Computed values

According to HSE06 on r²SCAN geometries, a Ga atom (bonded to 4 O; 3.06 Å from the defect) at an O vacancy (charge +2; the missing O was bonded to 1 Ga and 2 Zn; nearest metals Ga at 2.0 Å, Ga at 3.0 Å, Zn at 3.0 Å, Zn at 3.0 Å and Ga at 3.1 Å) in amorphous InGaZnO4 (cooled at 270 K/ps) (remark: such values missed their lab check; a learned potential made the glass; includes a lasting rearrangement of the glass) has a ⁷¹Ga quadrupole coupling constant (C_Q) of 26.5 MHz.
At the LAK on r²SCAN geometries level, a Ga atom (bonded to 4 O; 3.22 Å from the defect) at interstitial H (charge -1; as H on metal; nearest metals Ga at 1.5 Å, Ga at 3.0 Å, Ga at 3.1 Å, Ga at 3.1 Å and Ga at 3.2 Å) in Ga₂O₃ in the amorphous phase (remark: such values missed their lab check; a learned potential made the glass; usually not the lowest form at this charge) shows a ⁷¹Ga quadrupole coupling constant (C_Q) of 28.9 MHz.
According to LAK on r²SCAN geometries, a Ga atom (with a share of the trapped electrons; neighbours O at 1.85, 1.89 and 1.95 Å; nearest metal Ga at 2.54 Å; 2.38 Å from the defect) at interstitial H (charge -1; as a hydroxyl; nearest metals Ga at 2.4 Å, In at 2.7 Å, In at 2.8 Å, Ga at 3.1 Å and Zn at 3.4 Å) in amorphous oxide with a metal composition of In:Ga:Zn = 1:3:2 (remark: such values missed their lab check; a learned potential made the glass; metals trap two of the electrons, and in HSE06 such forms are almost never as stable as charge +1) has a ⁷¹Ga quadrupole coupling constant (C_Q) of -21.2 MHz and an asymmetry parameter η of the electric field gradient tensor of 0.51.
At the r2SCAN level, a Ga atom (bonded to 5 O; 3.79 Å from the defect) at interstitial H (charge -1; as H on metal; nearest metals Ga at 1.5 Å, In at 3.0 Å, In at 3.0 Å, Ga at 3.1 Å and Ga at 3.2 Å) in amorphous indium gallium oxide with an atomic In:Ga ratio of 1:2 (remark: such values missed their lab check; a learned potential made the glass; usually not the lowest form at this charge; the sign means little, as η is near 1) shows a ⁷¹Ga quadrupole coupling constant (C_Q) of 15.3 MHz and an asymmetry parameter η of the electric field gradient tensor of 0.98.
According to HSE06 on r²SCAN geometries, a Ga atom (bonded to 4 O at 1.81 to 1.92 Å) in amorphous In-Ga-Zn oxide (In:Ga:Zn = 4:2:3) (defect-free, quenched sample 3) (remark: such values missed their lab check; a learned potential made the glass) has a ⁷¹Ga quadrupole coupling constant (C_Q) of 17.1 MHz.
At the r2SCAN level, a Ga atom (bonded to 4 O; 3.25 Å from the defect) at an O vacancy (charge +2; the missing O was bonded to 2 Ga and 1 Zn; nearest metals Zn at 2.1 Å, Ga at 2.7 Å, Ga at 2.9 Å, Ga at 3.3 Å and Ga at 3.3 Å) in amorphous oxide with a metal composition of In:Ga:Zn = 1:2:1 (remark: such values missed their lab check; a learned potential made the glass; includes a lasting rearrangement of the glass) shows a ⁷¹Ga quadrupole coupling constant (C_Q) of 10.7 MHz and an asymmetry parameter η of the electric field gradient tensor of 0.67.
At the r2SCAN level, a Ga atom (bonded to 4 O at 1.81 to 1.87 Å) in amorphous indium gallium oxide with an atomic In:Ga ratio of 1:1 (defect-free, quenched sample 1) (remark: such values missed their lab check; a learned potential made the glass) shows a ⁷¹Ga quadrupole coupling constant (C_Q) of 12.5 MHz and an asymmetry parameter η of the electric field gradient tensor of 0.67.